DFT results

| compound | space group | case | method | remark | DOS near E$_{F}$ (about ±0.2 eV) [states/eV per atom] |
|---|---|---|---|---|---|
| hexagonal LaNiIn(10$\bar{1}$0) surface | P$\bar{6}$2m, no. 189 | 6.4 Å thick | GGA-PBEsol | - | 0.836 |
| Au6GeBi2 | P-3m1 | (0001) surface, 5.8 Å film | HSE03 | doubtful | 0.312 |